First-principles data

compound  space group  theory  result
C6H16N2O6  P21  r²SCAN+rVV10  mean electron mass 11.00 m_e
monoclinic BiBaO3  C2/m, monoclinic  r2SCAN meta-GGA  electrons per atom (filled shells, Ba 5p) 5.9; band centre from the valence band top (filled shells, Ba 5p) -11.96 eV; electrons per atom (filled shells, Bi 6s) 1.4; band centre from the valence band top (filled shells, Bi 6s) -8.97 eV; electrons per atom (filled shells, Bi 6p) 1.2; band centre from the valence band top (filled shells, Bi 6p) -4.74 eV
Bi5ZnSr2  I4mm, tetragonal  r²SCAN+rVV10  elastic constant (C11) 42.8 GPa; elastic constant (C12) 12.9 GPa; elastic constant (C13) 20.6 GPa; elastic constant (C33) 45.9 GPa; elastic constant (C44) 17.4 GPa; elastic constant (C66) 5.5 GPa
CoBa4I2O12  R-3m, rhombohedral  r2SCAN meta-GGA  mean electron mass 0.51 m_e
CaSrLi2Cl6  R3, rhombohedral  r²SCAN+rVV10  electron mass (in the ab plane) 0.47 m_e; electron mass (along c) 0.49 m_e
La13Sc3  Amm2  r2SCAN meta-GGA  net moment 0.00 μB/atom
IrMnLiH6  F-43m, cubic  r2SCAN meta-GGA  energy above hull 0.0 meV/atom; cohesive energy 3.23 eV/atom; density 6.04 g/cm³; formation energy with spin-orbit coupling -0.343 eV/atom
Ba2Pd3In6  P-62m  r2SCAN meta-GGA  bulk modulus 56 GPa